Simulation summary

- chalcopyrite CuAlS2, point defect Ge_Al, substituted fraction x = 1/8: SCAN (remark: doubtful: it includes the strain energy of another functional's geometry) substitution energy 3.30 eV
- Ir2 Ta1 in Cmmm, orthorhombic, (010) surface plane, 12.0 Å slab: MACE-MPA-0 (machine-learned potential) surface formation energy 2.88 J m⁻²
- rock-salt TiN in Fm-3m, cubic: PBEsol electronic density of states near the Fermi level (within about 0.4 eV) 0.394 states/eV per atom
- Mg3RuPd2InGe2 in Amm2: PET-OMat-S (machine-learned potential) GH 33.05 GPa, VRH-averaged elastic modulus E 88.58 GPa, maximum zone-centre vibrational frequency of the computational cell 279.7 1/cm, enthalpy of mixing ΔH_mix from the P-62m end members Mg3RuPd2Ge3 and Mg3RuPd2In3 -5.164 meV atom⁻¹, Poisson's ratio νH in the Hill approximation 0.340, polycrystalline longitudinal sound velocity 4.439 km s⁻¹
- Nb2TiSe6 in C2/m, sheet, 1 layer: r2SCAN+rVV10 enthalpy of formation -0.99 eV atom⁻¹
- epsilon-InSe, freestanding sheet, 1 monolayer: rev-vdW-DF2 hole conductivity effective mass (directional harmonic mean) 3.782 m₀
- fluorite-type PtSn2 in Fm-3m: SOGGA electronic density of states near the Fermi level (within about 0.4 eV) 0.366 states/eV per atom
- Bi1 Ca2 O6 P1 in Cmc21, orthorhombic: r2SCAN bulk modulus B 73 GPa